First-principles data

am-InGaZnO4, O atom (bonded to 1 Ga and 2 Zn; 4.00 Å from the defect) at an O vacancy holding one H (charge -1; as H on metal; the missing O was bonded to 1 Ga and 2 Zn; nearest metals Ga at 1.7 Å, Zn at 1.9 Å, Zn at 2.1 Å, Ga at 3.2 Å and Ga at 3.6 Å) | r²SCAN (remark: not checked against measurements; a learned potential made the glass; it may ionize in a larger cell; metals trap two of the electrons, and in HSE06 such forms are almost never as stable as charge +1; without the cell's charged background, about 0.2 eV higher per unit of positive charge; with the core hole its sign may differ) | O 1s binding energy shift without final-state effects, relative to the O average in the defect-free film: -0.40 eV | O 1s binding energy shift without final-state effects, relative to the same atom in the absence of the defect: -0.05 eV
amorphous SiO2 with 4.1 OH/nm², reaction [C2H3O2]* + Ru(chd)(CO)3 → [C2H3O2]Ru(chd)(CO)2* + CO (Ru(chd)(CO)3 = tricarbonyl(1,3-cyclohexadiene)ruthenium) at a full inhibitor layer of acetic acid (bound by AcOH + OH* → C2H3O2* + H2O; 3.4 per nm²), less one molecule per cell,, surface cell area 1.45 nm² | r²SCAN+rVV10 (remark: not checked against measurements; from a constrained structure, not a true saddle; one patch of a glass that a learned potential made; the slab has a lower form) | apparent barrier (transition state vs. separated reactants): 1.08 eV | activation barrier relative to the adsorbed state: 1.78 eV